DFT results

Within HSE06, chalcopyrite ZnGeAs₂ (+2.4% strain along the [100] axis, no transverse cell relaxation) is found to have a mean distance to the nearest neighbour of 2.464 Å, a shortest distance from As to its first shell of neighbours of 2.454 Å and a longest distance from As to its first shell of neighbours of 2.491 Å.

ZnAl2B6 (P6/mmm) (on the lattice of MgAl2B6) was studied in r2SCAN, where its mean distance to the nearest neighbour equals 1.947 Å and its mean distance from the Zn site to its 12 nearest neighbours equals 2.408 Å.

Ti6NiAl (Pm-3) (+1% biaxial strain in the (001) plane, other dimensions held) was studied in r2SCAN, where its mean distance to the nearest neighbour equals 2.528 Å, its shortest distance from Al to its first shell of neighbours equals 2.827 Å and its longest distance from Al to its first shell of neighbours equals 2.846 Å.

Ta₃N₅ (Cmcm) (+3% strain along the [001] axis, no transverse cell relaxation) was studied in r2SCAN, where its mean distance to the nearest neighbour equals 2.006 Å, its shortest distance from N to its first shell of neighbours equals 1.959 Å and its longest distance from N to its first shell of neighbours equals 2.291 Å.

Within r2SCAN, PtAl (R3̄m) (using the PtCu cell parameters) is found to have a mean distance to the nearest neighbour of 2.650 Å and a mean distance from the Al site to its 12 nearest neighbours of 2.683 Å.

Sb₂SO₆ (Ccce) (using the Sb₂SeO₆ cell parameters) was studied in HSE06, where its mean distance to the nearest neighbour equals 1.807 Å and its mean distance from the S site to its 4 nearest neighbours equals 1.477 Å.

MgZrAu (P6̄2m) (using the MgZrPd cell parameters) was studied in PBEsol, where its mean distance to the nearest neighbour equals 2.738 Å and its mean distance from the Au site to its first shell of neighbours equals 2.781 Å.

wurtzite ZnS (P63mc) (+3% biaxial strain in the (11-20) plane, other dimensions held) was studied in PBEsol, where its mean distance to the nearest neighbour equals 2.357 Å, its shortest distance from Zn to its first shell of neighbours equals 2.357 Å and its longest distance from Zn to its first shell of neighbours equals 2.380 Å.

TaNb₂MoS₈ (Pmm2) (+1% strain along the [100] axis, no transverse cell relaxation) was studied in r²SCAN+D3(BJ), where its mean distance to the nearest neighbour equals 2.447 Å, its shortest distance from S to its first shell of neighbours equals 2.425 Å and its longest distance from S to its first shell of neighbours equals 2.478 Å.

AsSb₂Se₄ (R3̄m) (using the AsSb₂Te₄ cell parameters) was studied in r²SCAN+rVV10, where its mean distance to the nearest neighbour equals 2.850 Å and its mean distance from the Se site to its first shell of neighbours equals 2.924 Å.

Within r2SCAN, Au₂Ni₂In₂BiSb (Pm) (using the Co₂Ni₂In₂BiSb cell parameters) is found to have a mean distance to the nearest neighbour of 2.539 Å and a mean distance from the Au site to its 8 nearest neighbours of 2.629 Å.

Within r2SCAN, InGeP (P3m1) (using the AlGeP cell parameters) is found to have a mean distance to the nearest neighbour of 2.352 Å and a mean distance from the In site to its 4 nearest neighbours of 2.433 Å.

Within r2SCAN, NbPt (P2/m) (using the NbRh cell parameters) is found to have a mean distance to the nearest neighbour of 2.771 Å and a mean distance from the Pt site to its 12 nearest neighbours of 2.809 Å.

Within r2SCAN, InAl₂B₂Sb₄P (Imm2) (using the InAl₂B₂Sb₄As cell parameters) is found to have a mean distance to the nearest neighbour of 2.356 Å and a mean distance from the P site to its 4 nearest neighbours of 2.461 Å.

L12 Fe₃Pt (Pm3̄m) (120° spin configuration) was studied in PBEsol, where its mean distance to the nearest neighbour equals 2.597 Å.

Within PBEsol, Ag₂Al₂SeS₃ (C2/m) (using the In₂Al₂SeS₃ cell parameters) is found to have a mean distance to the nearest neighbour of 2.312 Å and a mean distance from the Ag site to its 5 nearest neighbours of 2.780 Å.

NiZn₇ (Fm3̄m) ((111) in-plane biaxial strain of -3.6%, no out-of-plane cell relaxation) was studied in r2SCAN, where its mean distance to the nearest neighbour equals 2.561 Å, its shortest distance from Ni to its first shell of neighbours equals 2.561 Å and its longest distance from Ni to its first shell of neighbours equals 2.625 Å.

Within r2SCAN, Y2Cu2In (P4/mbm) (+2.4% uniaxial strain along [110], other dimensions held) is found to have a mean distance to the nearest neighbour of 2.779 Å, a shortest distance from Y to its first shell of neighbours of 2.906 Å and a longest distance from Y to its first shell of neighbours of 2.942 Å.

Within r2SCAN, CuZn₅ (Cmmm) (using the AgZn₅ cell parameters) is found to have a mean distance to the nearest neighbour of 2.726 Å and a mean distance from the Cu site to its 12 nearest neighbours of 2.730 Å.

Within r2SCAN, Pb₂Si₅C (P3m1) (using the Sn₂Si₅C cell parameters) is found to have a mean distance to the nearest neighbour of 2.256 Å and a mean distance from the Pb site to its 4 nearest neighbours of 2.559 Å.

Within r2SCAN, a sheet of NbWTe4 (+2% uniaxial strain in its plane, at right angles to a shortest lattice vector, other dimensions held) is found to have a mean distance to the nearest neighbour of 2.752 Å, a height between the outermost atoms of 3.742 Å, a shortest distance from Nb to its first shell of neighbours of 2.785 Å and a longest distance from Nb to its first shell of neighbours of 2.846 Å.

Within r2SCAN, Ta6CuAu (P4/mmm) (on the lattice of Ta6AgAu) is found to have a mean distance to the nearest neighbour of 2.837 Å and a mean distance from the Cu site to its 14 nearest neighbours of 3.003 Å.

Sr₂AgHgBi₂ (P3m1) ((0001) in-plane biaxial strain of +1.5%, no out-of-plane cell relaxation) was studied in r2SCAN, where its mean distance to the nearest neighbour equals 3.136 Å, its shortest distance from Ag to its first shell of neighbours equals 2.882 Å and its longest distance from Ag to its first shell of neighbours equals 2.886 Å.

Within r2SCAN, Ni₂Ag₃ (Immm) (using the Ni₂Cu₃ cell parameters) is found to have a mean distance to the nearest neighbour of 2.358 Å and a mean distance from the Ag site to its 12 nearest neighbours of 2.526 Å.